Q: What does HSE06 hybrid DFT give for the nitrogen–gallium complex (N_i–Ga_Al) in 2H-AlN (charge +1, spin 1, about Cs symmetry, nucleus: N with 1 N at 1.27 Å and 2 Al at 1.88 Å, part of the defect, 1.27 Å from the atom with the most spin)?
A: The principal ¹⁴N hyperfine value (smallest in size) is 8.25 MHz, the principal ¹⁴N hyperfine value (middle in size) is -12.5 MHz, the principal ¹⁴N hyperfine value (largest in size) is 34.3 MHz and the core-polarization part of the isotropic ¹⁴N hyperfine coupling is -21.8 MHz.

Task: estimate the HSE06 hybrid DFT result for In on Ga's site next to Mn on Ga's site in wurtzite GaN in P63mc (charge +2, spin 1, about C1 symmetry, nucleus: N with 1 Mn at 1.82 Å and 3 Ga at 2.04 Å, 1.82 Å from the atom with the most spin, mean of 2 alike).
Answer: principal ¹⁴N hyperfine value (smallest in size) -0.60 MHz, principal ¹⁴N hyperfine value (middle in size) -0.97 MHz, principal ¹⁴N hyperfine value (largest in size) -8.28 MHz and core-polarization part of the isotropic ¹⁴N hyperfine coupling 2.18 MHz